Computed values

Ag2CdSiTe3S (Cm); AMSET without the carriers' screening of phonons (r2SCAN's bands fitted to HSE06's, with spin-orbit coupling); polar optical phonon (POP) fraction of intrinsic hole scattering at 300 K 90 %; AMSET peak σS² along the most favorable axis divided by σS² along the least favorable axis at equal p-type doping and 300 K 4.9; AMSET best-axis power factor S²σ at optimal hole doping at 300 K 15.6 μW/(cm K²); AMSET electrical conductivity at 300 K for a hole concentration of 10¹⁹ cm⁻³ 64 S/cm; μh (p = 10¹⁹ cm⁻³, 300 K, AMSET) 40 cm²/(V s)